At the r²SCAN+rVV10 level, C10H10Cl2N2O (space group P-1) shows an electrons per atom (filled shells, C 2p) of 2.7, a band centre from the valence band top (filled shells, C 2p) of -4.80 eV, an electrons per atom (filled shells, H 1s) of 0.6, a band centre from the valence band top (filled shells, H 1s) of -5.12 eV, an electrons per atom (filled shells, O 2p) of 4.6 and a band centre from the valence band top (filled shells, O 2p) of -3.18 eV.